[LDA (VWN)] BeZn2PbTe4 (space group P-42m): density of states within about 0.2 eV of the Fermi level = 0.091 states/eV per atom
[HSE06] TiAg (space group Pmma), -1.2% biaxial strain in the (010) plane: density of states within about 0.2 eV of the Fermi level = 0.563 states/eV per atom, spin polarisation near the Fermi level = -11.75 %, largest spin moment on one atom = 1.274 μB, energy relative to the unstrained cell = 2.153 meV/atom, mean in-plane stress, positive in tension = -1.879 GPa
[r²SCAN+D3(BJ)-ATM] CaAuAg3 (space group I4mm, tetragonal): density of states within about 0.2 eV of the Fermi level = 0.374 states/eV per atom
[r²SCAN] AgCu2AsTe4 (space group I-42m): density of states within about 0.2 eV of the Fermi level = 0.212 states/eV per atom
[MS-B86bl] WNbSi2 (space group P4mm, tetragonal): density of states within about 0.2 eV of the Fermi level = 0.399 states/eV per atom, mean Fermi velocity = 4.211 10⁵ m/s
[r²SCAN-L] InAl2SbAs2 (space group Immm, orthorhombic): density of states within about 0.2 eV of the Fermi level = 0.458 states/eV per atom
[PBEsol] LuPd2Sn (space group Fm-3m, cubic): density of states within about 0.2 eV of the Fermi level = 0.437 states/eV per atom, mean Fermi velocity = 5.726 10⁵ m/s, Drude plasma energy (mean over directions) = 4.740 eV, resistivity times mean free path, ρλ (mean over directions) = 13.84 10⁻¹⁶ Ω m²
[HSEsol] fcc Ca: density of states within about 0.2 eV of the Fermi level = 0.958 states/eV per atom, mean Fermi velocity = 5.556 10⁵ m/s